Simulation summary

Calculations on Fe2Ga2Te5 (iron gallium telluride) (Cmcm) with r2SCAN+rVV10 yield a net magnetic moment μ of 0.0 Bohr magnetons per atom. Calculations on Ni2Al2O5 (nickel aluminum oxide) (P2_1/m) with r2SCAN+U yield a net magnetic moment μ of 0.0 Bohr magnetons per atom. Calculations on PbHg2O2 (lead mercury oxide) (R-3m) with r2SCANh yield a net magnetic moment μ of 0.0 Bohr magnetons per atom. Calculations on V2S3 (vanadium(III) sulfide) (C2/c) with DFT (r2SCAN) yield a net magnetic moment μ of 0.8 Bohr magnetons per atom. Calculations on GeTeS (P-4) with r2SCAN+rVV10 yield a net magnetic moment μ of 0.0 Bohr magnetons per atom. Calculations on Cu9Co8Se16 (copper cobalt selenide) (I-42m) with DFT (PBEsol) yield a net magnetic moment μ of 0.0 Bohr magnetons per atom. With DFT (r2SCAN), we obtain for Sc2ZrO5 (scandium zirconium oxide) (C2/c) a net magnetic moment μ of 0.0 Bohr magnetons per atom. Calculations on Cr4Si3 (chromium silicide) (Pbcm) with DFT (r2SCAN) yield a net magnetic moment μ of 0.0 Bohr magnetons per atom. Calculations on Rh5AuC4 (rhodium gold carbide) (R-3m) with DFT (r2SCAN) yield a net magnetic moment μ of 0.0 Bohr magnetons per atom. With DFT (r2SCAN), we obtain for Ca2YP (I4/mmm) a net magnetic moment μ of 0.0 Bohr magnetons per atom. Calculations on CuWO3 (copper tungsten oxide) (C2/m) with DFT (r2SCAN) yield a net magnetic moment μ of 0.0 Bohr magnetons per atom. Calculations on SrNbO2 (strontium niobium oxide) (Immm) with DFT (r2SCAN) yield a net magnetic moment μ of 0.0 Bohr magnetons per atom. With r2SCAN+rVV10, we obtain for MgGeBi2 (P-3m1) a net magnetic moment μ of 0.0 Bohr magnetons per atom. With DFT (r2SCAN), we obtain for Y2CuHfO6 (Pc) a net magnetic moment μ of 0.0 Bohr magnetons per atom. With r2SCAN+U+rVV10, we obtain for TiAsO3 (Pmm2) a net magnetic moment μ of 0.0 Bohr magnetons per atom. With DFT (r2SCAN), we obtain for YMo2N3 (C2/m) a net magnetic moment μ of 0.0 Bohr magnetons per atom. With r2SCAN+U, we obtain for La2MgGeO6 (R3) a net magnetic moment μ of 0.0 Bohr magnetons per atom. With DFT (r2SCAN), we obtain for PtGaSi2 (platinum gallium silicide) (Cmcm) a net magnetic moment μ of 0.0 Bohr magnetons per atom. With r2SCAN+rVV10, we obtain for SrCoMoN3 (strontium cobalt molybdenum nitride) (Cc) a net magnetic moment μ of 0.0 Bohr magnetons per atom. With r2SCAN+U, we obtain for AlV2O5 (aluminum vanadium oxide) (C2/c) a net magnetic moment μ of 0.0 Bohr magnetons per atom. With DFT (r2SCAN), we obtain for LiPb4MnTa5S11 (R3m) (remark: the magnetic order is undecided) a net magnetic moment μ of 0.0 Bohr magnetons per atom. With r2SCAN+rVV10, we obtain for GaSnTaO6 (gallium tin tantalum oxide) (P-1) a net magnetic moment μ of 0.0 Bohr magnetons per atom. Calculations on KLaReTcO6 (P2_1/m) with hybrid DFT (HSE06) yield a net magnetic moment μ of 0.0 Bohr magnetons per atom. Calculations on Y5C (P63/mmc) with DFT (r2SCAN) (remark: the magnetic order is undecided) yield a net magnetic moment μ of 0.1 Bohr magnetons per atom. With r2SCANh, we obtain for NaTlTa2O6 (sodium thallium tantalum oxide) (Pnma) a net magnetic moment μ of 0.0 Bohr magnetons per atom. With r2SCAN+rVV10, we obtain for GaTiSbO6 (P-31c) a net magnetic moment μ of 0.0 Bohr magnetons per atom. Calculations on GdZn3O4 (gadolinium zinc oxide) (P3) with DFT (r2SCAN) (remark: the magnetic order is undecided) yield a net magnetic moment μ of 0.1 Bohr magnetons per atom. With DFT (r2SCAN), we obtain for Ca3CSe (P6_3mc) a net magnetic moment μ of 0.0 Bohr magnetons per atom. Calculations on rock-salt CdS (Fm-3m) with r2SCAN+rVV10 yield a net magnetic moment μ of 0.0 Bohr magnetons per atom. With DFT (r2SCAN), we obtain for Nb3V2O8 (P-1) (remark: the magnetic order is undecided) a net magnetic moment μ of 0.1 Bohr magnetons per atom. Calculations on V3CS2 (R-3m) with DFT (PBEsol) yield a net magnetic moment μ of 0.0 Bohr magnetons per atom. Calculations on Ca3HfO5 (calcium hafnium oxide) (C2/m) with DFT (r2SCAN) yield a net magnetic moment μ of 0.0 Bohr magnetons per atom.